First-principles data

crystal & space group & theory & result \\
\hline
HfSn & P213 & r2SCAN & states at the Fermi level 0.86 per eV per atom \\
rhombohedral La₂Y₃ & #166 & r2SCAN & bulk modulus 32 GPa \\